Calculated properties

crystal; space group; method; result
Zr11Co4Zn9; Cmmm; r²SCAN; "magnetization 0.070 T; spin polarization P at the Fermi energy 6 %"
K3YU2O9; P-3m1; HSE06; "calculated Eg^dir 3.90 eV; calculated band gap in the presence of spin-orbit coupling 3.42 eV; calculated lowest direct energy gap with spin–orbit effects 3.43 eV"
Y₄SiTe₂S; P2/m; r2SCAN+rVV10; "average volume of yttrium atoms by Bader partitioning 16.4 Å^3; average volume of silicon atoms by Bader partitioning 34.1 Å^3; average volume of tellurium atoms by Bader partitioning 39.4 Å^3; average volume of sulfur atoms by Bader partitioning 29.1 Å^3"
Co₂TaGa; P6₃/mmc; r²SCAN; DOS at the Fermi level (SOC included) 0.28 per eV per atom
Zr₄CBi₂N; P3̄m1; r²SCAN; "lightness in the CIE L*a*b* color space 76; a* 2; CIE b* 4; C*ab 5"
Ba3Ag9Ga2; Immm; r²SCAN; "per-atom electron population of the occupied Ba(5p) states 6.0; centroid of the occupied Ba 5p PDOS (EF = 0) -13.84 eV; per-atom electron population of the occupied Ag(4d) states 9.9; centroid of the occupied Ag 4d PDOS (EF = 0) -4.86 eV; per-atom electron population of the occupied Ga(4s) states 1.6; centroid of the occupied Ga 4s PDOS (EF = 0) -6.00 eV"
Cd₂(C₄O₄)(OH)₂; Pbca; r2SCAN+rVV10 shifted to the HSE06 gap; "photon energy hν at the 1 per micron onset of direct absorption 4.12 eV; calculated optical absorption onset relative to Eg 0.58 eV; photon energy hν at the 10 per micron onset of direct absorption 4.53 eV; direct optical absorption coefficient α at λ = 589 nm 0.00 per μm; theoretical maximum power conversion efficiency of a 0.5 μm thick solar cell from direct absorption 0.0 %"
AuGeS; Pca2₁; HSE06; calculated band gap Eg 0.00 eV
K₃HPo; Pm3̄m; r2SCAN+rVV10; calculated band gap Eg 3.13 eV
Fr₂MgZn₃F₁₂; R3̄m; r²SCAN; "Zn 3d partial density of states at the Fermi level per eV per Zn atom 0.49; F 2p partial density of states at the Fermi level per eV per F atom 0.28"
MnPt6Ga; P4/mmm; r²SCAN; "elastic shear modulus 74.7 GPa; Young's modulus E 202 GPa; lateral contraction ratio ν 0.35; ρ 18 g cm⁻³; bulk modulus 232 GPa; universal anisotropy index A^U 0.36"
BaNi₂Ge; R3̄m; r²SCAN; "ħω_p (intraband, unscreened) 4.92 eV; smallest eigenvalue of the unscreened plasma frequency tensor 1.66 eV; lowest plasmon energy ħω_pl 10.89 eV; negative of the ratio of the real to the imaginary part of the permittivity at 633 nm 0.09; solar energy absorption of an opaque layer 46 %; luminous transmittance of a 10 nm thick film 37 %"